Calculated properties

HSE06 hybrid DFT predicts that Ti substituting for V in Ag2VAsO6 (P-1) (1 in 4) has a substitution energy of -0.12 eV.
r2SCAN+SOC gives the (11-20) surface of ZrAuIn (P63/mmc) (9.6 Å film) (remark: doubtful: it includes the strain energy of another functional's geometry) a surface energy of 1.22 J/m2.
r2SCAN+D3(BJ) gives the (100) face of LaIr$_{2}$GaGe (lanthanum iridium gallium germanide) (P4/nmm) (10.5 Å film) a density of states within about 0.2 eV of the Fermi level of 0.558 states/eV per atom.
SevenNet-l3i5 (machine-learned potential) gives Y$_{2}$NiSi$_{2}$ (yttrium nickel silicide) (C2/m) a lowest optical phonon at the zone centre (negative if imaginary) of 77.27 cm⁻¹.
r2SCAN meta-GGA gives the (001) surface of NiV2S4 (C2/m) (15.6 Å film) a density of states within about 0.2 eV of the Fermi level of 0.716 states/eV per atom.
optB88-vdW predicts that TlAsTe$_{2}$ (11$\bar{2}$0) (R3m) (8.3 Å film) has an ionization energy of 4.64 eV.
r2SCAN+D3(BJ) predicts that HfZr$_{2}$Se$_{3}$Te$_{3}$ (Cm) has an energy of formation of -1.29 eV/atom.
HSE06 hybrid DFT predicts that CaYO4 (Cm) has a density of states within about 0.2 eV of the Fermi level of 0.480 states/eV per atom.
r2SCAN meta-GGA predicts that intermetallic CaAuIn$_{2}$ (001) (Cmcm) (11.3 Å film) has a work function of 4.15 eV.
HSE06 hybrid DFT gives Ni substituting for Rh in Mg6Rh2Pt (P-3m1) (1 in 8) a substitution energy of 1.40 eV.
r2SCAN+D3(BJ)+SOC predicts that the (100) surface of Ba2CdB2O6 (C2/m) (8.5 Å film) has an electron affinity of 1.11 eV.
DFT (PBEsol) gives TiMoN2 (P-3m1) a volume of 9.6 Å³/atom.